First-principles data

crystal & space group & theory & net magnetic moment μ [μB per atom] \\
\hline
hexagonal Sr$_{2}$ZnSn$_{3}$ & P6$_{3}$/mmc, hexagonal & r²SCAN & 0.0 \\